{"compound": "Na₃PdIn₃O₈", "space_group": "C2/m", "system": "(100) slab", "method": "r2SCAN", "E_surf [J/m^2]": 0.83}